Simulation summary

- AlF6RbSr [#216]: HSE06 hybrid DFT formation energy per atom -3.67 eV per atom
- AgZnMo2F16 [I4/m]: r2SCAN+U formation energy per atom -2.31 eV per atom